crystal	symmetry	theory	total magnetic moment per atom [Bohr magnetons per atom]
rhombohedral NiIr3AlSi3	R3	r2SCAN	0.0